Computed values

Crystal & Symmetry & System & Functional & Remark & Result \\
\hline
rhombohedral CrB3 & R-3m, rhombohedral & in the unit cell of ReB3 & r2SCAN & doubtful: the average over energy may be far from the value at the Fermi level itself, and can even change the other way & density of states within about 0.2 eV of the Fermi level 0.361 states/eV per atom \\
LaPdSn & P-62m & +1.5% uniaxial strain along [11-20] & WC & - & density of states within about 0.2 eV of the Fermi level 0.301 states/eV per atom \\
tetragonal Ti2LiAs3 & P-4m2, tetragonal & - & HSE06 & - & density of states within about 0.2 eV of the Fermi level 0.212 states/eV per atom; shear modulus (Hill average) 52.23 GPa; Young's modulus (Hill average) 135.1 GPa; elastic constant C11 188.7 GPa; elastic constant C12 81.70 GPa; elastic constant C13 60.04 GPa \\
orthorhombic ZnZr4Sc & Cmmm, orthorhombic & - & HSE12s & - & density of states within about 0.2 eV of the Fermi level 0.878 states/eV per atom \\
tetragonal Au2TaMg & I4/mmm, tetragonal & - & vdW-DF-cx & - & density of states within about 0.2 eV of the Fermi level 0.552 states/eV per atom; mean Fermi velocity 4.822 10⁵ m/s \\
orthorhombic Fe2BC & Amm2, orthorhombic & - & WC & - & density of states within about 0.2 eV of the Fermi level 0.837 states/eV per atom; mean Fermi velocity 2.323 10⁵ m/s; spin polarisation near the Fermi level -43.48 %; largest spin moment on one atom 1.248 μB \\
δ-Ni3Nb & - & (010) biaxial strain, ε = +0.8% & HSE06 & - & density of states within about 0.2 eV of the Fermi level 0.394 states/eV per atom; energy relative to the unstrained cell 1.982 meV/atom; mean in-plane stress, positive in tension 3.374 GPa \\
tetragonal ZnLaGe2Si & I4mm, tetragonal & - & LDA & - & density of states within about 0.2 eV of the Fermi level 0.346 states/eV per atom \\
MgHfZnGa & Pmmm & on the lattice of MgTiZnGa & r²SCAN+SOC & - & density of states within about 0.2 eV of the Fermi level 0.288 states/eV per atom; mean Fermi velocity 6.708 10⁵ m/s \\
trigonal CuAg2Pt3 & P-3m1, trigonal & - & HISS & - & density of states within about 0.2 eV of the Fermi level 0.283 states/eV per atom \\
cubic AlPd2Mg & Fm-3m, cubic & - & MS2 & - & density of states within about 0.2 eV of the Fermi level 0.378 states/eV per atom \\
rhombohedral PdRuO2 & R-3m, rhombohedral & - & r²SCAN+rVV10 & - & density of states within about 0.2 eV of the Fermi level 0.757 states/eV per atom; mean Fermi velocity 3.105 10⁵ m/s \\
Pb3ZnSTe3 & R3m & on the lattice of Hg3ZnSTe3 & mBEEF & - & density of states within about 0.2 eV of the Fermi level 0.134 states/eV per atom \\
MgYAu2Zn2 & P-3m1 & - & vdW-DF-C09 & - & density of states within about 0.2 eV of the Fermi level 0.452 states/eV per atom \\
hexagonal Al3Ti2Hf2 & P6/mmm, hexagonal & - & HISS & - & density of states within about 0.2 eV of the Fermi level 0.304 states/eV per atom \\
trigonal B3AlAsSb3 & P3m1, trigonal & - & HSE06 & - & density of states within about 0.2 eV of the Fermi level 0.110 states/eV per atom; shear modulus (Hill average) 59.54 GPa; Young's modulus (Hill average) 146.3 GPa; elastic constant C11 162.3 GPa; elastic constant C12 47.91 GPa; elastic constant C13 37.74 GPa \\